DFT results

Mg2CdHgTe4 (Pm)
functional: SOGGA
volume per atom: 33 A^3/atom

GePb₂Te₃ (P3̄m1, No. 164)
functional: DFT-LDA
volume per atom: 30 A^3/atom

Ba5Sb3P (Cmc21)
functional: r²SCAN+rVV10
volume per atom: 39 A^3/atom

AuAl₃P₄ (P3m1, No. 156)
functional: DFT (PBEsol)
volume per atom: 21 A^3/atom

Mg3Zn4S5Se2 (R3m)
functional: r²SCAN+rVV10
volume per atom: 22 A^3/atom

LiCdIrH₆ (F4̄3m, No. 216)
functional: DFT (PBEsol)
volume per atom: 8 A^3/atom

YPd₂Al (P6₃/mmc, No. 194)
functional: DFT-LDA
volume per atom: 18 A^3/atom

Ge₄P₅N₃ (R3, No. 146)
functional: DFT-LDA
volume per atom: 14 A^3/atom